According to r²SCAN, the ZrY$_{2}$N$_{3}$ (10-10) surface (#194) has a surface energy of 1.53 J/m2. At the r²SCAN level, La47Ni15CuC (Cm) shows a density of 6.52 g/cm³, an energy above competing phases of 33 meV/atom, a cohesive energy of 4.30 eV/atom and a states at Fermi level of 1.02 per eV per atom.